Simulation summary

Calculations on Cd on Zr's site in HfZrO4 (space group P-1) (an ordered alloy) with HSE06 yield a distance between Cd and its nearest neighbor O in the +1 charge state of 2.14 Å, a Cd off-site displacement, q = +1 of 0.28 Å, a distance between Cd and its nearest neighbor O in the 0 charge state of 2.15 Å, a Cd off-site displacement, q = 0 of 0.23 Å, a distance between Cd and its nearest neighbor O in the -2 charge state of 2.17 Å and a Cd off-site displacement, q = -2 of 0.07 Å.
Calculations on a Cd dopant on a Ta site (CdTa) in ferroelectric TaLiO3 with r2SCAN (remark: this charge state isn't settled) yield a distance between Cd and its nearest neighbor O in the -2 charge state of 2.14 Å, a Cd off-site displacement, q = -2 of 0.03 Å, a distance between Cd and its nearest neighbor O in the -3 charge state of 2.15 Å and a Cd off-site displacement, q = -3 of 0.08 Å.